DFT results

formula & space group & system & method & result \\
\hline
LuUO$_4$ & R-3m, No. 166 & - & r2SCAN+U shifted to the HSE06 gap & static index of refraction (electronic only) 2.21; ε$_{inf}$ 4.88; n at 589 nm 2.28; static electronic birefringence 0.130; 589 nm birefringence 0.127; ν$_d$ 20 \\
Hf$_2$MnNi$_3$ & P6$_3$/mmc, No. 194 & - & DFT-r2SCAN & Hf 5d orbital occupancy per atom 3.2; centroid of the occupied Hf 5d PDOS (E$_F$ = 0) -2.63 eV; Mn 3d orbital occupancy per atom 5.7; centroid of the occupied Mn 3d PDOS (E$_F$ = 0) -2.69 eV; Ni 3d orbital occupancy per atom 8.8; centroid of the occupied Ni 3d PDOS (E$_F$ = 0) -2.42 eV \\
Tl$_2$SrCdCl$_6$ & R-3, No. 148 & - & r2SCAN+rVV10 & valence-band hole effective mass within the ab plane 2.8 m₀; effective hole mass along the crystallographic c axis 2.6 m₀ \\
Sc$_6$AsS$_3$ & P2$_1$/m, No. 11 & - & DFT-r2SCAN & V$_{zz}$(As) -6.24 ×10²¹ V/m²; EFG asymmetry (As) 0.88; As quadrupolar coupling constant C$_Q$ (absolute value) 46.9 MHz; position of the highest-frequency peak in the arsenic NQR spectrum 26.4 MHz \\
Sr$_5$Au$_2$Bi & I4/mcm, No. 140 & - & DFT-r2SCAN & average Bader charge of Sr 1.20 e; average Bader charge of Au -1.89 e; average Bader charge of Bi -2.25 e \\
Tl2V8O21 & C2/m & - & DFT-HSE06 & computed bandgap 2.20 eV \\
YZr$_2$In & Cmcm, No. 63 & - & DFT-r2SCAN & interband ε$_2$ at 3 eV 12; interband ε$_2$ at 5 eV 7.5 \\
La$_2$CuInS$_5$ & Pnma, No. 62 & - & r2SCAN shifted to the HSE06 gap & computed blueshift of the absorption onset from the bandgap 0.23 eV; photon energy hν at the 10 per micron onset of direct absorption 2.82 eV; 589 nm absorption coefficient due to k-conserving transitions 2.2 per μm; ideal solar cell efficiency for a 0.5 μm thick absorber with direct absorption only 18.6 % \\
Ca$_3$LaIr$_2$ & C2/m, No. 12 & - & DFT-r2SCAN & average Bader charge of Ca 1.13 e; average Bader charge of La 1.27 e; average Bader charge of Ir -2.34 e \\
BaMoO$_4$ & Pnma, No. 62 & - & DFT-r2SCAN & electron DOS mass m$_{de}$ 8.1 m₀; effective conduction band density of states (300 K) 5.8e+20 cm^-3; energy separation between the two lowest conduction bands 0.00 eV; effective mass of holes 4.0 m₀; m$_{dh}$* 5.0 m₀; effective density of states in the valence band at 300 K 2.8e+20 cm^-3 \\
Sr$_2$Zn$_3$Al$_4$Ge & P-4m2, No. 115 & - & DFT-r2SCAN & mean Bader atomic volume of strontium 19.1 Å3; mean Bader atomic volume of zinc 25.0 Å3; mean Bader atomic volume of aluminum 16.2 Å3; mean Bader atomic volume of germanium 29.2 Å3 \\
NiPtSn2 & P-3m1 & 119Sn Mössbauer spectrum & DFT-r2SCAN & δ(Sn) relative to CaSnO$_3$ or SnO$_2$ 1.79 mm/s; quadrupole splitting ΔE$_Q$ of Sn -0.59 mm/s; V$_{zz}$(Sn) 7.14 ×10²¹ V/m²; EFG asymmetry (Sn) 0.00 \\
La3Ru2B2N3 & I4/mmm & - & DFT-r2SCAN & mean Bader atomic volume of lanthanum 19.3 Å3; mean Bader atomic volume of ruthenium 16.1 Å3; mean Bader atomic volume of boron 6.2 Å3; mean Bader atomic volume of nitrogen 15.5 Å3 \\
ScCo$_2$SiB & I4mm, No. 107 & - & DFT-r2SCAN & partial DOS of Sc 3d states at E$_F$ per eV and Sc atom 0.45; partial DOS of Co 3d states at E$_F$ per eV and Co atom 0.44; partial DOS of Si 3p states at E$_F$ per eV and Si atom 0.17; partial DOS of B 2p states at E$_F$ per eV and B atom 0.11 \\
CsNpVCl$_6$ & P312, No. 149 & - & r2SCAN+U & mean Bader atomic volume of cesium 39.5 Å3; mean Bader atomic volume of neptunium 21.3 Å3; mean Bader atomic volume of vanadium 11.7 Å3; mean Bader atomic volume of chlorine 33.8 Å3 \\
K$_2$LiAsO$_4$ & C2/m, No. 12 & - & DFT-r2SCAN & O 2p orbital occupancy per atom 5.1; oxygen 2p band centre (filled states only, valence band top at zero) -1.53 eV \\